First-principles data

1. diamond-cubic Ge in Fd-3m, O on Ge's site, at the measured lattice, charge -2, atom: Ge with 1 O at 1.83 Å and 3 Ge at 2.44 to 2.56 Å, 1.8 Å from the defect: DFT-r2SCAN Bader charge of Ge (ground state) 0.60 e, change in the Bader charge of Ge (from the perfect crystal) 0.60 e